First-principles data

Pd12AuIn3 [P4/mmm] | r2SCAN | DOS at the Fermi level (SOC included): 0.67 per eV per atom